Computed values

| compound | symmetry | system | functional | remark | substitution energy [eV] |
|---|---|---|---|---|---|
| V-Ni-Al compound VNi$_2$Al | P4/mmm | substitutional Cu impurity at the Ni site (Cu$_{\mathrm{Ni}}$), site fraction 1/16 | MACE-MPA-0 (machine-learned potential) | - | 0.7 |
| Ge$_7$Si$_3$ | I$\bar{4}$m2 | substitutional Ga impurity at the Ge site (GaGe) (site 3 of 4), site fraction 1/21 | r2SCAN+rVV10 | doubtful: it includes the strain energy of another functional's geometry | 0.3 |
| La-Pt-Zn compound La$_3$Pt$_4$Zn$_4$ | C2/m | substitutional Ga impurity at the Zn site (GaZn), site fraction 1/12 | GGA-PBEsol | - | -0.5 |
| ZnAlNO | Pmc2$_1$ | substitutional Cl impurity at the O site (ClO), site fraction 1/8 | MACE-MPA-0 (machine-learned potential) | - | 3.7 |